{"formula": "H2S on α-cristobalite SiO2(101) with 4.9 Si-CH3/nm²", "case": "coverage 0.61 × 10¹⁴ cm⁻², molecular state", "xc": "ωB97M-V//r2SCAN+rVV10", "remark": "not checked against measurements", "ΔE_ads (negative means binding) [eV]": -0.23}